Simulation summary

Q: What does DFT-r2SCAN give for the (120) surface of CaAu2Si [P21/c]?
A: The surface energy per unit area is 0.75 J m⁻².

Task: estimate the r2SCANh result for HoGa31O48 [P1, no. 1].
Answer: density 6.83 g/cm3 and ΔE vs. competing phases 95 meV per atom

Task: estimate the DFT-r2SCAN result for ZnWO4 [P2/c].
Answer: shear modulus 55 GPa and E-modulus 149 GPa

Task: estimate the DFT-r2SCAN result for the KBi5Nb4O18 (130) surface [Cm, no. 8].
Answer: surface energy per unit area 0.84 J m⁻²

Task: estimate the DFT-r2SCAN result for rock-salt SrO [Fm-3m, no. 225] (ISPIN = 1).
Answer: density 5.01 g/cm3 and cohesive energy per atom 5.29 eV/atom
Experimentally, SrO (Fm-3m) has a cohesive energy of 1002 kJ/mol, or 5.193 eV per atom (atomization energy of the solid, per formula unit). Experimentally, SrO (cubic, Fm-3m) has a density of 4.99 g/cm³ (single crystal, 300 K).

Q: What does DFT-r2SCAN give for Ba2Rh2Sn [C2/c, no. 15]?
A: The mean atomic volume is 26.7 Å^3/atom.

Task: estimate the evGW0 result for TcAs4 [P-1, no. 2].
Answer: computed energy band gap 0.34 eV

Task: estimate the DFT-HSE06 result for Ga27Sb26N [P1, no. 1].
Answer: mean atomic volume 28.0 Å^3/atom

Task: estimate the DFT-r2SCAN result for Ti2IrAl3 [P63/mmc, no. 194] (ISPIN = 1).
Answer: mean atomic volume 15.4 Å^3/atom

Q: What does G₀W₀@r2SCAN give for Bi4GeTe7 [P-3m1]?
A: The computed fundamental band gap from G₀W₀ is 1.05 eV.
When Bi4GeTe7 (P-3m1) is measured, the band gap is 0.22 eV (0 K).

Task: estimate the DFT-HSE06 result for Ag2MgGeO4 [I-4, no. 82].
Answer: computed smallest direct band-gap energy Eg,dir 2.21 eV, density 5.63 g/cm3 and ΔE vs. competing phases 20 meV per atom

Q: What does DFT-PBEsol give for TaNb3C4 [Cmmm, no. 65]?
A: The formation energy from the elements is -0.64 eV/atom.